Calculated properties

crystal  space group  case  method  remark  result
Ti2Pd9Ge  P4/mmm, tetragonal  neutral Ge-on-Ti antisite (Ge_Ti), 48-atom cell, from the pure elements  DFT (PBEsol)  -  E_form 0.98 eV
V6RhCu  Pm-3, cubic  neutral vacant Rh site (Va_Rh), 32-atom cell, from the pure elements  TM  doubtful: it includes the strain energy of another functional's geometry  E_form 4.62 eV
Ga4NPAs2(100) slab  I-42m, tetragonal  8.0 Å film  HSE06 hybrid DFT  doubtful: the run may have ended in a false, metastable or unconverged electronic or spin state  work function 4.74 eV
AsS  P212121, orthorhombic  -  rVV10  -  lattice constant a 5.633 Å; lattice parameter b 8.262 Å; cell parameter along the c axis 9.299 Å
PtSn2(100) slab  P21/c, monoclinic  12.1 Å film  DFT (PBEsol)  -  surface energy γ 0.91 J/m^2
Mg2Ni10As3P  C2, monoclinic  -  r2SCAN meta-GGA  -  formation energy from the elements -0.31 eV atom⁻¹
CoPtGe4(11-20) slab  R-3m, rhombohedral  8.1 Å film  DFT (PBEsol)  -  surface energy γ 1.12 J/m^2
ZrMn6AlSn5  P-6m2  -  AM05  doubtful: the average over energy may be far from the value at the Fermi level itself, and can even change the other way  DOS within ~0.4 eV of EF 0.648 states/eV per atom; spin polarisation near the Fermi level 7.42 %
VZrCN  R-3m  (11-20) surface, 7.7 Å film  r2SCAN meta-GGA  -  surface energy γ 2.51 J/m^2
BaHfS3  R-3c, rhombohedral  neutral vacant Ba site (Va_Ba), 30-atom cell, from the pure elements  r2SCAN meta-GGA  -  E_form 8.00 eV
GdNiO3(100) slab  Pnma, orthorhombic  10.9 Å film  HSE06 hybrid DFT  doubtful: it includes the strain energy of another functional's geometry  surface energy γ 1.23 J/m^2
BiInSe3  Pnma  (100) surface, 9.8 Å film  HSE06 hybrid DFT  -  nearest-neighbor distance averaged over all atoms 2.689 Å; extent of the slab's atomic coordinates along the surface normal 13.05 Å; shortest interatomic contact 2.569 Å
Hf2Ta2AlC3  P63/mmc, hexagonal  substitutional Ga on the Al site (Ga_Al), 25% Ga  r2SCAN meta-GGA  -  DOS within ~0.4 eV of EF 0.244 states/eV per atom
K3ScH2F4  C2/m  -  r²SCAN+rVV10  -  mean atomic volume 17.3 Å³/atom
Sc2InN(001) slab  Cmcm, orthorhombic  4.5 Å film  MS1  doubtful: it includes the strain energy of another functional's geometry  surface energy γ 1.09 J/m^2
Na7LiO8  C2/m, monoclinic  -  SevenNet-l3i5 (machine-learned potential)  -  formation energy from the elements -1.06 eV atom⁻¹